{"formula": "Pt3Se4", "sg": "R-3m", "xc": "optB86b-vdW", "magnetic moment [μB per atom]": 0.00}